First-principles data

NH4CH2NS2 (Pca21); r2SCAN+rVV10 shifted to the HSE06 gap; energy at which direct absorption first reaches 1 per micrometre 4.01 eV; theoretical absorption onset relative to the band gap 0.30 eV; energy at which direct absorption first reaches 10 per micrometre 4.28 eV; absorption coefficient at 589 nm from direct transitions 0.00 per μm; ideal solar conversion efficiency of a 0.5 micron thick PV cell without phonon-assisted absorption 0.1 %
KNaPtF6 (P312); r2SCAN shifted to the HSE06 gap; energy at which direct absorption first reaches 1 per micrometre 5.18 eV; theoretical absorption onset relative to the band gap 0.10 eV; energy at which direct absorption first reaches 10 per micrometre 7.69 eV; absorption coefficient at 589 nm from direct transitions 0.00 per μm; ideal solar conversion efficiency of a 0.5 micron thick PV cell without phonon-assisted absorption 0.0 %
RbNiAsCl6 (P312); r2SCAN+U+rVV10 shifted to the HSE06 gap; energy at which direct absorption first reaches 1 per micrometre 4.69 eV; theoretical absorption onset relative to the band gap 0.91 eV; energy at which direct absorption first reaches 10 per micrometre 4.74 eV; absorption coefficient at 589 nm from direct transitions 0.00 per μm; ideal solar conversion efficiency of a 0.5 micron thick PV cell without phonon-assisted absorption 0.1 %
CuInVO5 (P21/c); r2SCAN shifted to the HSE06 gap; energy at which direct absorption first reaches 1 per micrometre 3.54 eV; theoretical absorption onset relative to the band gap 0.06 eV; energy at which direct absorption first reaches 10 per micrometre 4.45 eV; absorption coefficient at 589 nm from direct transitions 0.00 per μm; ideal solar conversion efficiency of a 0.5 micron thick PV cell without phonon-assisted absorption 1.0 %